First-principles data

transition-state theory on optB88-vdW//r2SCAN+rVV10 (no better than guessing on published processes) predicts that the initial uptake of tetrakis(ethylmethylamido)hafnium after the inhibitor acetic acid (100 Pa; a full layer wherever it stays) on clean tungsten (110) versus OH-terminated amorphous SiO2 (4.1 OH/nm²) (gas-phase precursor at a pressure of 10 Pa) (remark: r2SCAN+rVV10 missed its lab check on sticking probabilities; first steps on ideal surfaces, not a film's selectivity; one patch of a glass that a learned potential made; the slab has a lower form; this approach missed its lab check on selectivity; uptake on SiO2 is rough; uptake on W(110) is rough) has a base-10 logarithm of the uptake rate on W(110) relative to SiO2 at 150 °C of -42.6.